At the LAK on r2SCAN geometries level, an O atom (bonded to 1 Ga and 2 Zn at 1.80 to 1.98 Å) in amorphous Ga-Zn-O with Ga:Zn = 1:5 (undefected host, quenched structure no. 3) (remark: such values missed their lab check; a learned potential made the glass) shows an electric quadrupole coupling constant C_Q of the O-17 nucleus of 4.44 MHz.
According to harmonic transition-state theory on rev-vdW-DF2, the reaction Si2Cl6* → SiCl2SiCl3* + Cl* on Si-terminated PtSi(011) (axes b < a < c) precovered with 3.8 PF3 per nm² (A = 1.58 nm²) (remark: this method missed its lab check on clean surfaces' barriers; the layer has a lower arrangement that the search missed; the surface itself rearranges; DFT didn't follow the whole path; may be too fast, as any rise to the separated fragments isn't counted) has a lg(k_fwd/s⁻¹) at 200 °C of 2.3, a lg(k_fwd/s⁻¹) at 300 °C of 3.9, a lg(k_fwd/s⁻¹) at 400 °C of 4.9 and a log₁₀ of the reaction probability per gas-surface collision at 300 °C, without blocking by the layer of -9.4.
At the PBEsol ΔSCF on r2SCAN+rVV10 geometries level, an O atom (bonded to H and C, and to Zn of the surface; accepting an H bond from O, donating an H bond to O) of intact adsorbed acetylacetone (enol) on hydroxylated wurtzite ZnO(0001) (5.6 bridging OH/nm²) (adsorption density 0.92 nm⁻²) (remark: the slab has an unscreened polarization field; the slab's own field lowers the top's lines by roughly 0.2 eV against the substrate's; at best metastable, as a reacted form is lower; a bond of the surface opens) shows an O 1s binding energy (referenced to the vacuum level of the adsorbate-free surface, calibrated to one measured line) of 535.61 eV and a binding energy offset of the oxygen 1s photoemission peak from the substrate's own peak of 2.09 eV.
At the HISS level, oxygen interstitial in melt-quenched amorphous InGaZnO4 (270 K/ps) (at a site where it rests at charge 0 as a peroxide ion, with O bonded to Zn at 2.00 Å, In at 2.09 Å, and O bonded to In at 2.12 Å, Zn at 2.27 Å, Zn at 2.32 Å, Fermi level at the conduction band minimum, against ½O2) (remark: a learned potential made the glass; not checked against measurements, and a related check on crystals missed; one site in one model; includes a lasting rearrangement of the glass) shows an E_form, charge state -2 of -2.62 eV.
At the RPBE//r2SCAN+rVV10 level, the etch step (*Si)(*SiH)2SiI + I(g) → (*SiH)2SiI2 + *Si• (I• breaking the Si-Si back bond) on Si(110), with one H on each top Si atom (1.25 nm² cell) (remark: r2SCAN+rVV10 missed its lab check on barriers; semilocal DFT tends to lower or remove radicals' barriers; without the halogen atom's spin-orbit coupling) shows an ETS relative to the separated reactants of 0.63 eV.
At the TASK level, O_i point defect near the interface of a-Al2O3 on a-In3GaZn2O8 (5.6 Å from interface 1 in a-Al2O3, coordinated by 1 Al and 1 O in the 0 charge state and by 3 Al in the -2 charge state) (remark: one site in one model; the defect moves or rebonds away from this site; its depth differs with its charge; the same calculation in HSE06 missed its lab check) shows an effective correlation energy U for defect charge q = -1 of 0.04 eV.
At the HSE06 (relaxed in HSE06) level, interstitial H in amorphous In2O3 (in cells of 150 atoms) (simulation cell of 150 atoms, sample ID 4) (remark: a learned potential made the glass; not checked against measurements; the RPA puts such levels lower in energy) shows an E_CBM − ε(+1/-1) for the lowest-energy site at each q (hydride only at q = -1) of -1.53 eV and a (+1/-1) charge transition level below the conduction band minimum, between the most stable site of each charge state of -0.93 eV.
At the RPBE//r2SCAN+rVV10 level, the reaction WF6 → WF5* + F* (dissociative adsorption) on uncovered Rh(111) surface (surface supercell of 0.99 nm²) (remark: not checked against measurements; its electronic state is in doubt; r2SCAN+rVV10's magnetism here may be an artefact) shows an adsorption energy prior to reaction, negative for binding of 1.44 eV, a reaction energy ΔE, separated reactants → product of 1.64 eV and an energy of reaction from isolated reactants to product, at the best site identified of 1.22 eV.
At the rev-vdW-DF2 level, the band of the O-C stretch of CH3 bonded to O (mixed with the Si-O stretch of O bonded to C and Si; 3 modes per cell) at the reacting site after the step O-H* + Si(nPr)(OMe)3 → O-Si(OMe)3* + C3H8 on a-SiO2 surface at a coverage of 4.1 OH/nm² (simulation cell of 1.5 nm²) (remark: such values missed their lab check in r2SCAN+rVV10; one small patch, and a learned potential made the glass; the product may have lower forms) shows an intensity-weighted mean harmonic frequency of 1059 cm-1.
At the HSE06 hybrid DFT level, Sr on Al's site in wurtzite AlN in P63mc (charge +1, spin 1, about Cs symmetry) shows a sum of Al atomic spin populations of -0.01 electrons, a sum of N atomic spin populations of 1.90 electrons and a sum of Sr atomic spin populations of 0.11 electrons.
According to r2SCAN with semicore states, a Ga atom (bonded to 4 O at 1.83 to 1.87 Å) (the higher in coupling of 2 such) in amorphous Ga-Zn-O with Ga:Zn = 5:1 (undefected host, quenched structure no. 8) (remark: such values missed their lab check; a learned potential made the glass) has a nuclear quadrupole coupling constant C_Q of ⁷¹Ga of 21.0 MHz.
At the LC-ωPBE-D3(BJ)/SMD//B3LYP-D4 level, HF attack on a TaO(OH)2-OTaO(OH)2 cluster representing Ta2O5 with Ta–O bond rupture in aqueous medium (plus 3 explicit H2O, etchant conc. 1 M, route beginning with attachment of the incoming group to the metal) (remark: this method missed its lab check; includes the metal's uptake of water; the metal may hold too few waters; forms with a further bridge, which can be much lower, were left out) shows a complexation free energy at 25 °C (reactant complex minus separated reactants) of -77.4 kJ/mol, a free energy of the Ta–F bond-forming transition state TS1 relative to the isolated reactants at 25 °C of -53.5 kJ/mol, a TS2 free energy referenced to the free reactants (H-transfer step, T = 25 °C) of -60.7 kJ/mol and a G(TS3, Ta-O breaking + H transfer) − G(separated reactants) at 25 °C of -70.2 kJ/mol.
According to r2SCAN+rVV10, polar orthorhombic (Pca21) Hf0.5Zr0.5O2 with Mg on 6.25% of the cation sites and compensating vacancies on 3.12% of the O sites ((111) thin film, in-plane biaxial strain +2%, one Hf15Zr15Mg2O62 quasirandom supercell, homogeneous ferroelectric switching with the path passing through the tetragonal polymorph) (remark: the tetragonal structure is distorted) has a mean anion shift relative to the cation sublattice of 0.457 angstrom and a path-averaged effective charge of an anion of -1.98 e.
At the HSE06 on r2SCAN geometries level, an O atom (bonded to 3 In and 1 Zn; to 2 In and 2 Zn without the defect; 3.26 Å from the defect) at an O vacancy holding two H (charge +2; as one H on metal and a hydroxyl; the missing O was bonded to 3 In and 1 Zn; nearest metals Zn at 1.7 Å, In at 2.0 Å, In at 2.6 Å, In at 3.0 Å and In at 3.6 Å) in amorphous In-Zn oxide (In:Zn = 1:3) (remark: such values missed their lab check; a learned potential made the glass; the sign means little, as η is near 1) shows an electric quadrupole coupling constant C_Q of the O-17 nucleus of 3.37 MHz.
According to rev-vdW-DF2, an ordered monolayer of the phosphonic acid C8H19O3P (R-PO(OH)2 → RPO3H* + ½ H2, R = octyl) on pristine (111) facet of Al (molecular coverage 4.15 nm⁻², 2 per periodic cell) (remark: this kind of calculation missed its lab check; such changes were mostly too negative; a thicker slab binds a little more weakly) has a work function shift ΔΦ on coating of -1.79 eV.
According to r2SCAN meta-GGA, Br migration by the interstitial mechanism in TiSi in Pnma (at rest Br takes a site of Si and pushes that atom out, at the highest saddle for diffusion in three dimensions, Br next to 6 Ti and 4 Si, host Si displaced off the lattice sites) has a lowest of the three local vibrational mode energies of Br (host atoms fixed) of 21 meV, a second-lowest of the three local vibrational mode energies of Br (host atoms fixed) of 23 meV and a vibrational quantum hν of Br in a rigid host (stiffest of three modes) of 26 meV.